β-gallium oxide (C2/m), substitutional Cr on the Ga site (CrGa), Wyckoff position 4i, 6-fold coordinated by O, average bond length 2.00 Å by DD-RSH-CAM (remark: a charge may not be stable; this method missed its lab check on levels) -> ZPL of the conduction-band-to-defect transition (initial charge state +1) 4.29 eV, dFC (electron capture, initial charge state +1) 1.15 eV, average vibrational quantum for electron capture by a centre of charge +1 90 meV, S (Huang–Rhys, lower bound) for e⁻ capture at q = +1 12.8, classical barrier for nonradiative electron capture in the +1 charge state 2.16 eV, Eem (radiative e⁻ capture, initial charge +1) 3.14 eV
rhombohedral ZnInGaO4 (indium gallium zinc oxide) (R3m), substitutional Mn on the Zn site (MnZn) by DFT-HSE06 (remark: this method missed its lab check on levels) -> ZPL position for hole capture by a center of charge 0 2.19 eV, structural relaxation energy after a defect of charge 0 captures a hole 1.43 eV, average phonon energy for hole capture in charge state 0 55 meV, lower-bound estimate of the Huang–Rhys parameter S for hole trapping in charge state 0 26.1, classical barrier for nonradiative hole capture in charge state 0 0.10 eV, emission peak energy for radiative hole capture in charge state 0 0.76 eV
ferroelectric orthorhombic hafnium oxide, substitutional F on the O site (FO), Wyckoff 4a site, coordinated by 3 Hf and 1 O, mean neighbour distance 2.21 Å by r2SCAN with HSE06 band edges + a polaron self-interaction correction (remark: a charge may not be stable; this method missed its lab check on levels) -> ZPL position for hole capture by a center of charge 0 5.41 eV, structural relaxation energy after a defect of charge 0 captures a hole 1.03 eV, average phonon energy for hole capture in charge state 0 60 meV, lower-bound estimate of the Huang–Rhys parameter S for hole trapping in charge state 0 17.2, classical barrier for nonradiative hole capture in charge state 0 4.63 eV, photoluminescence linewidth at room temperature for recombination of a valence-band hole with the defect in charge state 0 0.65 eV
3C-SiC (F-43m), Pt on Si's site by DFT-HSE06 -> ZPL position for hole capture by a center of charge 0 1.22 eV, structural relaxation energy after a defect of charge 0 captures a hole 0.29 eV, average phonon energy for hole capture in charge state 0 81 meV, lower-bound estimate of the Huang–Rhys parameter S for hole trapping in charge state 0 3.6, classical barrier for nonradiative hole capture in charge state 0 0.73 eV, emission peak energy for radiative hole capture in charge state 0 0.93 eV
HfZrO4 (Cmmm), Ga on Zr's site by r2SCAN with HSE06 band edges + a polaron self-interaction correction (remark: this method missed its lab check on levels) -> ZPL of the conduction-band-to-defect transition (initial charge state 0) 4.54 eV, dFC (electron capture, initial charge state 0) 1.32 eV, average vibrational quantum for electron capture by a centre of charge 0 49 meV, S (Huang–Rhys, lower bound) for e⁻ capture at q = 0 26.8, classical barrier for nonradiative electron capture in the 0 charge state 1.96 eV, 300 K emission peak width (FWHM) for capture of a CBM electron by the 0 charge state 0.70 eV
B4C (Cm), interstitial Cr by r2SCAN with HSE06 band edges (remark: a lower state may be missing) -> ZPL of the conduction-band-to-defect transition (initial charge state +1) 2.11 eV, dFC (electron capture, initial charge state +1) 0.17 eV, average vibrational quantum for electron capture by a centre of charge +1 83 meV, S (Huang–Rhys, lower bound) for e⁻ capture at q = +1 2.0, classical barrier for nonradiative electron capture in the +1 charge state 5.67 eV, 300 K emission peak width (FWHM) for capture of a CBM electron by the +1 charge state 0.29 eV
cubic boron phosphide, substitutional Ta on the B site (TaB) by r2SCAN with HSE06 band edges (remark: a charge may not be stable) -> ZPL of the conduction-band-to-defect transition (initial charge state +1) 1.26 eV
c-silicon, vanadium at an interstitial site by DD-RSH-CAM (remark: a lower state may be missing; this method missed its lab check on levels) -> ZPL position for hole capture by a center of charge +1 0.55 eV, structural relaxation energy after a defect of charge +1 captures a hole 0.06 eV, emission peak energy for radiative hole capture in charge state +1 0.49 eV, photoluminescence linewidth at room temperature for recombination of a valence-band hole with the defect in charge state +1 0.13 eV
anatase titanium dioxide, Co at an interstitial site (Co_i) by DD-RSH-CAM (remark: a lower state may be missing; this method missed its lab check on levels) -> ZPL position for hole capture by a center of charge +2 2.36 eV, structural relaxation energy after a defect of charge +2 captures a hole 1.40 eV, average phonon energy for hole capture in charge state +2 70 meV, lower-bound estimate of the Huang–Rhys parameter S for hole trapping in charge state +2 19.9, classical barrier for nonradiative hole capture in charge state +2 0.17 eV, emission peak energy for radiative hole capture in charge state +2 0.96 eV
B-niobium pentoxide (C2/c), substitutional Al on the Nb site (AlNb) by DD-RSH-CAM (remark: a charge may not be stable) -> ZPL of the conduction-band-to-defect transition (initial charge state -1) 2.95 eV, dFC (electron capture, initial charge state -1) 1.68 eV, average vibrational quantum for electron capture by a centre of charge -1 56 meV, S (Huang–Rhys, lower bound) for e⁻ capture at q = -1 29.8, classical barrier for nonradiative electron capture in the -1 charge state 0.24 eV, Eem (radiative e⁻ capture, initial charge -1) 1.27 eV
monoclinic WO3 (tungsten trioxide) (P2_1/c), substitutional Ge on the W site (GeW) by DD-RSH-CAM -> ZPL of the conduction-band-to-defect transition (initial charge state +3) 2.10 eV, dFC (electron capture, initial charge state +3) 1.62 eV, average vibrational quantum for electron capture by a centre of charge +3 103 meV, classical barrier for nonradiative electron capture in the +3 charge state 0.04 eV
cubic CaF2 (calcium fluoride) (Fm-3m), W at an interstitial site (W_i) by r2SCAN with HSE06 band edges (remark: a lower state may be missing; an unsure finite-size correction) -> ZPL of the conduction-band-to-defect transition (initial charge state +3) 4.99 eV, dFC (electron capture, initial charge state +3) 1.34 eV, average vibrational quantum for electron capture by a centre of charge +3 55 meV, S (Huang–Rhys, lower bound) for e⁻ capture at q = +3 24.5, classical barrier for nonradiative electron capture in the +3 charge state 2.48 eV, 300 K emission peak width (FWHM) for capture of a CBM electron by the +3 charge state 0.72 eV
h-BN (P63/mmc), Se on N's site by DD-RSH-CAM (remark: this method missed its lab check on levels) -> ZPL position for hole capture by a center of charge 0 4.73 eV, structural relaxation energy after a defect of charge 0 captures a hole 0.65 eV, average phonon energy for hole capture in charge state 0 97 meV, lower-bound estimate of the Huang–Rhys parameter S for hole trapping in charge state 0 6.7, classical barrier for nonradiative hole capture in charge state 0 6.38 eV, emission peak energy for radiative hole capture in charge state 0 4.08 eV
rutile MgF2 (P42/mnm), Sc on Mg's site by DFT-HSE06 (remark: this method missed its lab check on levels) -> ZPL position for hole capture by a center of charge 0 7.72 eV, structural relaxation energy after a defect of charge 0 captures a hole 1.71 eV, average phonon energy for hole capture in charge state 0 61 meV, lower-bound estimate of the Huang–Rhys parameter S for hole trapping in charge state 0 28.2, classical barrier for nonradiative hole capture in charge state 0 5.28 eV, emission peak energy for radiative hole capture in charge state 0 6.01 eV
rhombohedral barium titanate, substitutional C on the O site (CO) by r2SCAN with HSE06 band edges -> ZPL position for hole capture by a center of charge 0 2.39 eV, structural relaxation energy after a defect of charge 0 captures a hole 1.60 eV, average phonon energy for hole capture in charge state 0 27 meV, lower-bound estimate of the Huang–Rhys parameter S for hole trapping in charge state 0 58.9, classical barrier for nonradiative hole capture in charge state 0 0.10 eV, photoluminescence linewidth at room temperature for recombination of a valence-band hole with the defect in charge state 0 0.71 eV
wurtzite AlN (P63mc), Ni on Al's site by r2SCAN with HSE06 band edges (remark: this method missed its lab check on levels) -> ZPL of the conduction-band-to-defect transition (initial charge state 0) 2.94 eV, dFC (electron capture, initial charge state 0) 0.63 eV, average vibrational quantum for electron capture by a centre of charge 0 86 meV, S (Huang–Rhys, lower bound) for e⁻ capture at q = 0 7.3, classical barrier for nonradiative electron capture in the 0 charge state 2.15 eV, 300 K emission peak width (FWHM) for capture of a CBM electron by the 0 charge state 0.57 eV
tungstenite (tungsten disulfide) (P6_3/mmc), Co at an interstitial site (Co_i) by DD-RSH-CAM (remark: a lower state may be missing; this method missed its lab check on levels) -> ZPL of the conduction-band-to-defect transition (initial charge state +2) 1.16 eV, dFC (electron capture, initial charge state +2) 0.08 eV, Eem (radiative e⁻ capture, initial charge +2) 1.08 eV, 300 K emission peak width (FWHM) for capture of a CBM electron by the +2 charge state 0.15 eV
wurtzite GaN (P63mc), Fe on Ga's site by DD-RSH-CAM (remark: this method missed its lab check on levels) -> ZPL position for hole capture by a center of charge -1 3.43 eV, structural relaxation energy after a defect of charge -1 captures a hole 0.60 eV, average phonon energy for hole capture in charge state -1 79 meV, lower-bound estimate of the Huang–Rhys parameter S for hole trapping in charge state -1 7.6, classical barrier for nonradiative hole capture in charge state -1 3.33 eV, emission peak energy for radiative hole capture in charge state -1 2.83 eV
InAl7N8 (Cm), C on Al's site, an ordered alloy, on the 4b site with 4 N neighbours at a mean 1.89 Å by DD-RSH-CAM (remark: this method missed its lab check on levels) -> ZPL position for hole capture by a center of charge 0 3.95 eV, structural relaxation energy after a defect of charge 0 captures a hole 0.83 eV, average phonon energy for hole capture in charge state 0 100 meV, lower-bound estimate of the Huang–Rhys parameter S for hole trapping in charge state 0 8.3, classical barrier for nonradiative hole capture in charge state 0 2.94 eV, emission peak energy for radiative hole capture in charge state 0 3.12 eV
ZrO2 (P42/nmc), Ir on Zr's site by DFT-HSE06 -> ZPL position for hole capture by a center of charge -1 3.35 eV, structural relaxation energy after a defect of charge -1 captures a hole 0.88 eV, average phonon energy for hole capture in charge state -1 77 meV, lower-bound estimate of the Huang–Rhys parameter S for hole trapping in charge state -1 11.5, classical barrier for nonradiative hole capture in charge state -1 1.71 eV, emission peak energy for radiative hole capture in charge state -1 2.46 eV
B-tantalum pentoxide, Mo at an interstitial site (Mo_i) by DD-RSH-CAM (remark: a lower state may be missing; this method missed its lab check on levels) -> ZPL of the conduction-band-to-defect transition (initial charge state +5) 3.00 eV, dFC (electron capture, initial charge state +5) 1.12 eV, average vibrational quantum for electron capture by a centre of charge +5 80 meV, S (Huang–Rhys, lower bound) for e⁻ capture at q = +5 14.0, classical barrier for nonradiative electron capture in the +5 charge state 0.79 eV, Eem (radiative e⁻ capture, initial charge +5) 1.88 eV
tetragonal lead titanate, substitutional Si on the O site (SiO), at the 1b Wyckoff position with 1 Ti nearest neighbours, average distance 1.76 Å by r2SCAN with HSE06 band edges (remark: a charge may not be stable; a lower state may be missing) -> ZPL position for hole capture by a center of charge +2 2.07 eV, structural relaxation energy after a defect of charge +2 captures a hole 0.57 eV, average phonon energy for hole capture in charge state +2 64 meV, lower-bound estimate of the Huang–Rhys parameter S for hole trapping in charge state +2 8.8, classical barrier for nonradiative hole capture in charge state +2 1.00 eV, photoluminescence linewidth at room temperature for recombination of a valence-band hole with the defect in charge state +2 0.49 eV
zincblende GeSi, substitutional O on the Ge site (OGe) by DFT-HSE06 (remark: a less sure level) -> ZPL position for hole capture by a center of charge -1 0.57 eV, structural relaxation energy after a defect of charge -1 captures a hole 0.20 eV, average phonon energy for hole capture in charge state -1 29 meV, lower-bound estimate of the Huang–Rhys parameter S for hole trapping in charge state -1 6.9, classical barrier for nonradiative hole capture in charge state -1 0.17 eV, emission peak energy for radiative hole capture in charge state -1 0.37 eV
rhombohedral yttrium oxyfluoride, substitutional W on the Y site (WY) by DD-RSH-CAM -> ZPL position for hole capture by a center of charge +1 4.54 eV, structural relaxation energy after a defect of charge +1 captures a hole 1.57 eV, average phonon energy for hole capture in charge state +1 70 meV, lower-bound estimate of the Huang–Rhys parameter S for hole trapping in charge state +1 22.6, classical barrier for nonradiative hole capture in charge state +1 1.40 eV, emission peak energy for radiative hole capture in charge state +1 2.97 eV